* triclinic C4H5N3Se in No. 2, in the C4H5N3S lattice: HSE03+SOC theoretical smallest direct gap 4.258 eV
* alpha-lithium nitride: GW (G0W0 from PBE) theoretical smallest direct gap 1.991 eV
* triclinic ordered KSn2Se0.5S3.5 in No. 1, biaxially strained by +3% in the (010) plane, cell otherwise fixed: HSE06 theoretical smallest direct gap 2.811 eV
* tetragonal Ca3AsClBr2 in No. 123: LDA theoretical smallest direct gap 1.517 eV
* tetragonal calcium indium aluminum selenide CaInAlSe4 in No. 82, -1% isotropic strain within the (100) plane: B3PW91 theoretical smallest direct gap 3.730 eV
* orthorhombic HgCl2 (mercury(II) chloride) in No. 62: evGW0@r2SCAN theoretical smallest direct gap 5.814 eV [experimental value: band gap 4.4 eV]
* GaAl2As3 in P3m1, +3.6% biaxial strain in the (0001) plane, other dimensions held: TPSSh theoretical smallest direct gap 1.290 eV
* orthorhombic C6H18AlCl3N2 in No. 62: rVV10 theoretical smallest direct gap 5.732 eV